We ran DFT (r2SCAN) on Hf2ZnAl5 [Pbam] and found that its average net Bader charge per Hf atom is 0.78 e, its average net Bader charge per Zn atom is -0.75 e and its average net Bader charge per Al atom is -0.16 e.
We ran DFT (r2SCAN) on BaSrIn4 [P-6m2] and found that its average net Bader charge per Ba atom is 1.15 e, its average net Bader charge per Sr atom is 1.33 e and its average net Bader charge per In atom is -0.62 e.
We ran DFT (r2SCAN) on SrAu6Ge [R-3m] and found that its average net Bader charge per Sr atom is 1.55 e, its average net Bader charge per Au atom is -0.36 e and its average net Bader charge per Ge atom is 0.64 e.
When Ta4Ru [I4/m] is calculated with DFT (r2SCAN), the average net Bader charge per Ta atom is 0.33 e and the average net Bader charge per Ru atom is -1.32 e.
We ran r²SCAN+rVV10 on Cs3Tl2Br9 [P-3m1] and found that its average net Bader charge per Cs atom is 0.86 e, its average net Bader charge per Tl atom is 1.12 e and its average net Bader charge per Br atom is -0.54 e.
When La2Au3Sb [Fmmm] is calculated with DFT (r2SCAN), the average net Bader charge per La atom is 1.65 e, the average net Bader charge per Au atom is -0.89 e and the average net Bader charge per Sb atom is -0.65 e.
When Ba2GaBiAs [P21/m] is calculated with r²SCAN+rVV10, the average net Bader charge per Ba atom is 1.28 e, the average net Bader charge per Ga atom is -0.13 e, the average net Bader charge per Bi atom is -0.99 e and the average net Bader charge per As atom is -1.44 e.
When ScMgRh4 [F-43m] is calculated with DFT (r2SCAN), the average net Bader charge per Sc atom is 1.66 e, the average net Bader charge per Mg atom is 1.61 e and the average net Bader charge per Rh atom is -0.82 e.
When Ca3Ge5 [P-62m] is calculated with DFT (r2SCAN), the average net Bader charge per Ca atom is 1.39 e and the average net Bader charge per Ge atom is -0.83 e.
When TiSi [Cmcm] is calculated with DFT (r2SCAN), the average net Bader charge per Ti atom is 1.25 e and the average net Bader charge per Si atom is -1.25 e.
We ran DFT (r2SCAN) on K3LiZn2F9 [P-3m1] and found that its average net Bader charge per K atom is 0.90 e, its average net Bader charge per Li atom is 0.92 e, its average net Bader charge per Zn atom is 1.62 e and its average net Bader charge per F atom is -0.76 e.
We ran DFT (r2SCAN) on W4SiB [P4/mcc] and found that its average net Bader charge per W atom is 0.43 e, its average net Bader charge per Si atom is -0.66 e and its average net Bader charge per B atom is -1.06 e.
When AgAu6Ga [Amm2] is calculated with DFT (r2SCAN), the average net Bader charge per Ag atom is 0.22 e, the average net Bader charge per Au atom is -0.14 e and the average net Bader charge per Ga atom is 0.64 e.
When orthorhombic silicon disulfide [Ibam] is calculated with r²SCAN+rVV10, the average net Bader charge per Si atom is 2.71 e and the average net Bader charge per S atom is -1.36 e.
When Co3AlO6 [C2/m] is calculated with r²SCAN+U, the average net Bader charge per Co atom is 1.56 e, the average net Bader charge per Al atom is 2.59 e and the average net Bader charge per O atom is -1.21 e.
We ran DFT (r2SCAN) on ThRh2Cd [P4/mmm] and found that its average net Bader charge per Th atom is 1.62 e, its average net Bader charge per Rh atom is -0.86 e and its average net Bader charge per Cd atom is 0.10 e.
We ran r²SCAN+U on RbNpTiO5 [C2/c] and found that its average net Bader charge per Rb atom is 0.86 e, its average net Bader charge per Np atom is 2.78 e, its average net Bader charge per Ti atom is 2.28 e and its average net Bader charge per O atom is -1.18 e.
We ran DFT (r2SCAN) on ordered Hf0.5Zr0.5B2 [Immm] and found that its average net Bader charge per Hf atom is 1.69 e, its average net Bader charge per Zr atom is 1.64 e and its average net Bader charge per B atom is -0.83 e.
We ran DFT (r2SCAN) on Mg2RhIr [Cm] and found that its average net Bader charge per Mg atom is 1.58 e, its average net Bader charge per Rh atom is -1.37 e and its average net Bader charge per Ir atom is -1.79 e.
When SrIr2Zn2B [P4/mmm] is calculated with DFT (r2SCAN), the average net Bader charge per Sr atom is 1.39 e, the average net Bader charge per Ir atom is -0.71 e, the average net Bader charge per Zn atom is 0.06 e and the average net Bader charge per B atom is -0.08 e.
We ran r²SCAN+U on Cd2FeGeO4 [P1] and found that its average net Bader charge per Cd atom is 0.77 e, its average net Bader charge per Fe atom is 1.35 e, its average net Bader charge per Ge atom is 2.39 e and its average net Bader charge per O atom is -1.32 e.
We ran r²SCAN+rVV10 on Cs8Au2S3 [Cmmm] and found that its average net Bader charge per Cs atom is 0.74 e, its average net Bader charge per Au atom is -0.82 e and its average net Bader charge per S atom is -1.44 e.
When ordered InAs0.5P0.5 [P-4m2] is calculated with r²SCAN+rVV10, the average net Bader charge per In atom is 0.90 e, the average net Bader charge per As atom is -0.85 e and the average net Bader charge per P atom is -0.95 e.
When LuVF6 [C2/m] is calculated with r²SCAN+U, the average net Bader charge per Lu atom is 2.40 e, the average net Bader charge per V atom is 2.17 e and the average net Bader charge per F atom is -0.76 e.